Formula & Space group & Case & Theory & Formation energy [eV per atom] & observed \\
\hline
TiP & P6$_{3}$/mmc & - & PBEsol & -1.2 & TiP (hexagonal, P63/mmc): formation enthalpy = -283 kJ/mol (298 K) \\
In$_{2}$ICl & R$\bar{3}$m & - & r2SCAN+rVV10 & -0.7 & - \\
PdPtS2 & P42/m & - & r2SCAN & -0.5 & - \\
Ta(TeO$_{3}$)$_{2}$Cl & P$\bar{1}$ & - & r2SCAN+rVV10 & -1.8 & - \\
Hg$_{3}$SiTe$_{2}$F$_{6}$ & P$\bar{3}$m1 & - & r2SCAN+D4 & -2.0 & - \\
K$_{3}$AgCl$_{2}$ & P$\bar{3}$m1 & - & r2SCAN+rVV10 & -1.4 & - \\
YNiSi$_{3}$ & Cmmm & - & r2SCAN+rVV10 & -0.7 & - \\
HfGeAs & P4/nmm & - & r2SCAN & -0.7 & - \\
Li3Ca4IrN4 & Pmmm & - & r2SCAN & -0.8 & - \\
Pb2TeI2 & P-3m1 & - & vdW-DF3-opt2 & -0.5 & - \\
As$_{3}$P & R3m & - & r2SCAN & 0.1 & - \\
TiO(SO$_{4}$) & P2$_{1}$/c & - & r2SCAN+rVV10 & -2.2 & TiO(SO4) (phase not stated): formation enthalpy = -1637 kJ/mol (298 K) \\
Mn$_{3}$GaC & Pm$\bar{3}$m & - & r2SCAN & -0.2 & - \\
TaRh$_{2}$Ir & P4/mmm & - & r2SCAN & -0.7 & - \\
Sr2Ag & I4/mmm & - & vdW-DF-cx & -0.2 & - \\
WOBr$_{3}$ & Immm & - & r2SCAN+D4 & -1.1 & WOBr3 (phase not stated): formation enthalpy = -527 kJ/mol (single crystal) \\
RbScOF2 & P4/mmm & - & r2SCAN & -3.5 & - \\
K$_{4}$Nb$_{3}$SbO$_{12}$ & R$\bar{3}$m & NSP calculation & r2SCAN & -2.5 & - \\
C15 HfZn2 & Fd-3m & - & PBE & -0.2 & - \\
alpha-Tl$_{2}$TeO$_{3}$ & Pban & - & r2SCAN+rVV10 & -1.0 & - \\
Os4B4H & P-3m1 & - & r2SCAN & -0.1 & - \\
CsSnF3 & Cmcm & - & r2SCAN+rVV10 & -2.7 & - \\
MgAuBi & F$\bar{4}$3m & - & r2SCAN & -0.3 & - \\
Zr3AsSe3 & P63/m & - & r2SCAN & -1.5 & - \\